r2SCAN+rVV10 predicts that a free-standing 2D crystal of monoclinic YCI in C2/m (1 layer) has a work function of 4.4 eV.

PBE gives the (100) surface of Pt3Se4Te2 in C2/m (10.1 Å film) a work function of 5.3 eV.

PBE+D3(BJ) gives a free-standing 2D crystal of orthorhombic BaZrTe6 (barium zirconium telluride) in Amm2 (2 layers) (remark: doubtful) a work function of 4.4 eV.

PBEsol predicts that a (0001)-oriented film of Mg-Al compound MgAl2 (about 7 Å thick ({111} on the underlying cubic axes), with Cd for the outermost Al) (remark: doubtful) has a work function of 4.1 eV.